[r2SCAN] In₃Fe₂Hf₃ in P31m: density of states N(E) averaged over approximately EF ± 0.4 eV = 0.709 states/eV per atom